compound; case; method; remark; result
I adlayer on the Si-terminated NiSi2(111) surface; 1.15 nm² cell; harmonic free energies on optB88-vdW//rev-vdW-DF2; "not checked against measurements; rough, and ignores reactions"; coverage in equilibrium with 10 Pa of I2 at 400 °C 6.1 per nm²
H adlayer on the Al-terminated NiAl(100) surface; 1.0 nm² cell; harmonic free energies on optB88-vdW//rev-vdW-DF2; "not checked against measurements; rough, and ignores reactions"; "coverage in equilibrium with 10 Pa of H2 at 200 °C 4.0 per nm²; coverage in equilibrium with 10 Pa of H2 at 300 °C 0.0 per nm²; coverage in equilibrium with 10 Pa of H2 at 400 °C 0.0 per nm²"
an adlayer of NH3 on Mo/N-terminated β-Mo2N(001); 1.08 nm² cell; harmonic free energies on RPBE//rev-vdW-DF2; "not checked against measurements; rough, and ignores reactions"; "coverage in equilibrium with 10 Pa of NH3 at 200 °C 0.0 per nm²; coverage in equilibrium with 10 Pa of NH3 at 300 °C 0.0 per nm²; coverage in equilibrium with 10 Pa of NH3 at 400 °C 0.0 per nm²"
NH3* adlayer on hexagonal MoSi2(10-11) (Si termination); 1.07 nm² cell; harmonic free energies on optB88-vdW//rev-vdW-DF2; "not checked against measurements; rough, and ignores reactions"; "coverage in equilibrium with 10 Pa of NH3 at 200 °C 0.0 per nm²; coverage in equilibrium with 10 Pa of NH3 at 300 °C 0.0 per nm²; coverage in equilibrium with 10 Pa of NH3 at 400 °C 0.0 per nm²"
an adlayer of NO on Pt(111); 1.29 nm² cell; harmonic free energies on optB88-vdW//rev-vdW-DF2; rough, and ignores reactions; "coverage in equilibrium with 10 Pa of NO at 200 °C 9.3 per nm²; coverage in equilibrium with 10 Pa of NO at 300 °C 4.7 per nm²; coverage in equilibrium with 10 Pa of NO at 400 °C 2.3 per nm²"
Si/Ti-terminated (131) surface of C54-type TiSi2 with an adsorbed NO layer (lattice constants a < b < c); 1.11 nm² cell; harmonic free energies on r²SCAN+rVV10//rev-vdW-DF2; "not checked against measurements; rough, and ignores reactions; a lower bound, as no denser layer was counted"; "coverage in equilibrium with 10 Pa of NO at 200 °C 8.1 per nm²; coverage in equilibrium with 10 Pa of NO at 300 °C 8.1 per nm²; coverage in equilibrium with 10 Pa of NO at 400 °C 7.2 per nm²"
layer of Cl adatoms on Si-terminated ZrSi2(021) (lattice parameters c < a < b); 0.92 nm² cell; harmonic free energies on optB88-vdW//rev-vdW-DF2; "not checked against measurements; rough, and ignores reactions; a lower bound, as no denser layer was counted"; "coverage in equilibrium with 10 Pa of Cl2 at 200 °C 10.9 per nm²; coverage in equilibrium with 10 Pa of Cl2 at 300 °C 10.9 per nm²; coverage in equilibrium with 10 Pa of Cl2 at 400 °C 10.9 per nm²"
NH3 adlayer on the Al/Co-terminated CoAl(110) surface; 0.91 nm² cell; harmonic free energies on r²SCAN+rVV10//rev-vdW-DF2; "not checked against measurements; rough, and ignores reactions"; "coverage in equilibrium with 10 Pa of NH3 at 200 °C 0.0 per nm²; coverage in equilibrium with 10 Pa of NH3 at 300 °C 0.0 per nm²; coverage in equilibrium with 10 Pa of NH3 at 400 °C 0.0 per nm²"